Computed values

We ran HSE06 ΔSCF on r2SCAN geometries on an O atom (neighbours In at 2.06 Å (which has 5 O), In at 2.17 Å (6 O), In at 2.20 Å (5 O), In at 2.27 Å (5 O); 2.39 Å from the defect) at an O vacancy holding one H (charge +1; as H on metal; the missing O was bonded to 4 In; nearest metals In at 1.9 Å, In at 2.1 Å, In at 2.4 Å, In at 2.6 Å and In at 3.3 Å) in amorphous indium zinc oxide with an atomic In:Zn ratio of 2:1 (remark: not checked against measurements; a learned potential made the glass; without the cell's charged background, about 0.2 eV higher per unit of positive charge) and found that its O 1s XPS binding energy shift vs. the mean over O atoms in the defect-free film is 0.37 eV.

We ran PBEsol on HSE06 geometries on the Y–Y complex (Y_La–Y_La) in A-La2O3 (charge -1, spin 1/2, about C1 symmetry, nucleus: La with 7 O at 2.34 to 2.93 Å, 3.79 Å from the atom with the most spin) (remark: the defect's images may have set the spin's place) and found that its atomic spin population (Voronoi partitioning) is 0.081 electrons.

We ran r2SCAN+rVV10 on the etch step *GeF + HF(g) → *GeF-F + H (on 1 O) (HF splitting its H-F bond; once the site has reacted with 1 HF) on pristine (110) facet of rutile-phase GeO2 (supercell cross-section 1.07 nm²) (remark: other bonds change too; sensitive to the slab's thickness) and found that its Ge-F distance at the transition state (a bond that the reaction forms) is 2.32 Å and its scissile F–H bond length in the transition structure is 1.03 Å.

We ran LAK ΔSCF on r2SCAN geometries on a Ga atom (neighbours O at 1.81, 1.81, 1.86 and 1.88 Å; nearest metal Zn at 2.79 Å; 2.4 Å from the defect) at interstitial H (charge +1; as a hydroxyl; nearest metals Ga at 2.4 Å, In at 2.6 Å, Zn at 2.7 Å, Ga at 2.9 Å and Zn at 3.4 Å) in low-density amorphous InGaZnO4 (5.24 g/cm³) (remark: not checked against measurements; a learned potential made the glass; without the cell's charged background, about 0.2 eV higher per unit of positive charge) and found that its Ga 2p XPS binding energy shift vs. the mean over Ga atoms in the defect-free film is 0.50 eV.